DFT results

Formula, Symmetry, Case, Functional, Result
NbMo2ReS8, P-6m2, -, PBEsol, mean density of states in a window of roughly ±0.4 eV centred on E_F 0.395 states/eV per atom; degree of spin polarisation around E_F 6.65 %; maximum local spin moment 0.282 μB
ordered Na0.5Li0.5GeTaO5, No. 5, P = 2 GPa, LDA, V/N 12 Å³/atom